Computed values

transition-state theory on ωB97M-V//r²SCAN+rVV10 predicts that the reaction O-[C5H10F3Si]* + MoO2Cl2 → O-MoO2Cl* + [C5H10F3Si]Cl at a full inhibitor layer of (dimethylamino)dimethyl(3,3,3-trifluoropropyl)silane (bound by SiMe2(C2H4CF3)(NMe2) + H* → SiC5H10F3* + C2H7N; 1.8 per nm²), less one molecule per cell, on OH-terminated amorphous Al₂O₃ (7.2 OH nm⁻²) (1.11 nm² supercell, gas pressure 10 Pa) (remark: not checked against measurements; one patch of a glass that a learned potential made; the slab has a lower form; with estimated vibrations) has a log10 of the rate constant from the adsorbed state in s⁻¹ at 400 °C of 0.8. transition-state theory on r²SCAN+rVV10 gives the reaction C5H14NSi* → CH2* + C4H12NSi* at a full inhibitor layer of (dimethylamino)trimethylsilane (bound by SiMe3(NMe2) → SiC5H14N* + ½ H2; 2.0 per nm²) on clean (100) facet of Cu (surface cell area 1.01 nm²) (remark: this method missed its lab check on layers' densities and losses; an unconfirmed saddle; the products may lie far above their lowest places; with estimated vibrations) a log10 of the rate constant of the reverse reaction in s⁻¹ at 250 °C of 12.7. r²SCAN+rVV10 gives the reaction [C8H18O3P]* + Mo(CO)6 → [C8H18O3P]Mo(CO)5* + CO at a full inhibitor layer of octylphosphonic acid (bound by OctPO3H2 + NH2* → PC8H18O3* + NH3; 4.3 per nm²), less one molecule per cell, on amorphous Si3N4 with 4.3 NH2 and 4.3 NH per nm² (1.16 nm² cell) (remark: not checked against measurements; its edge-sharing tetrahedra may be unusually reactive; one patch of a glass that a learned potential made; the reference layer relaxed to a lower form; the slab has a lower form) a ΔE‡ relative to the separated reactants of 1.40 eV, an activation energy from the adsorbed state of 1.89 eV, a ΔE_rxn (separated reactants → adsorbed products) of 0.63 eV and an E(separated products) − E(separated reactants) of 0.64 eV. RPBE//r²SCAN+rVV10 predicts that the reaction O-H* + WCl5 → O-WCl4* + HCl on TiN(111), with a full layer of O in the places of the next N, and H on one O in three (0.93 nm² cell) (remark: r2SCAN+rVV10 missed its lab check on barriers; a lower path may exist; crowded by its periodic images; includes a surface proton's move; other bonds change too; the adsorbed molecule is an ion) has an activation energy from the adsorbed state of 1.38 eV.